Task: estimate the r²SCAN+D3(BJ) result for C28H16N2 (C2/c) (remark: doubtful: the cell isn't fully relaxed; without LO-TO splitting).
Answer: highest optical phonon frequency at Γ 3214 cm^-1

Q: What does r2SCAN give for UNi4Al (F-43m) (remark: without LO-TO splitting)?
A: The highest optical phonon frequency at Γ is 376 cm^-1.